Simulation summary

* Ag2CdSiTe3S (space group Cm): r²SCAN+rVV10 bulk modulus B 47 GPa
* Na3 O3 P1 Se1 (space group R3c, no. 161): r2SCAN meta-GGA E_g (r2SCAN, no SOC) 4.30 eV